Formula  Space group  Method  Result
Zn2In  Fd-3m  DFT (r2SCAN)  optical reflectivity R at 450 nm 94 %; optical reflectivity R at 550 nm 95 %; optical reflectivity R at 633 nm 95 %; optical reflectivity R at 650 nm 95 %
TlNiAlF6  P312, no. 149  hybrid DFT (HSE06)  maximum absolute local magnetic moment on Ni (atomic-sphere integration) 1.76 Bohr magnetons